Formula & Space group & System & Functional & Remark & Result \\
\hline
Pt$_{5}$SnP (platinum tin phosphide) & P4/mmm & - & r2SCAN & - & density of states within about 0.2 eV of the Fermi level 0.342 states/eV per atom \\
PtAg & Fd-3m & - & LDA & doubtful & density of states within about 0.2 eV of the Fermi level 0.506 states/eV per atom \\
FeRh4ZnPb2 & P4/mmm & - & rVV10 & - & density of states within about 0.2 eV of the Fermi level 0.613 states/eV per atom; spin polarisation near the Fermi level -49.16 %; shear modulus (Hill average) 37.73 GPa; Young's modulus (Hill average) 104.1 GPa; elastic constant C11 170.4 GPa; elastic constant C12 125.1 GPa \\
TaGeW$_{2}$Si$_{2}$ & Amm2 & under 5 GPa & HSEsol & - & density of states within about 0.2 eV of the Fermi level 0.439 states/eV per atom \\
Co-Ag-Cu compound Co$_{3}$Ag$_{2}$Cu$_{2}$ & Cm & under 15 GPa & PBEsol & - & density of states within about 0.2 eV of the Fermi level 0.857 states/eV per atom; spin polarisation near the Fermi level -63.13 %; largest spin moment on one atom 1.534 μB \\
V$_{5}$PtC$_{2}$ (vanadium platinum carbide) & Immm & - & PBEsol & - & density of states within about 0.2 eV of the Fermi level 0.933 states/eV per atom \\
Ta$_{2}$Nb$_{3}$Te$_{4}$ (tantalum niobium telluride) & Cm & - & optB88-vdW & - & density of states within about 0.2 eV of the Fermi level 0.583 states/eV per atom \\
Pd-Al compound PdAl$_{2}$ & Fm$\bar{3}$m & under 8 GPa & r2SCAN+D3(BJ)-ATM & - & density of states within about 0.2 eV of the Fermi level 0.352 states/eV per atom; mean Fermi velocity 11.29 10⁵ m/s \\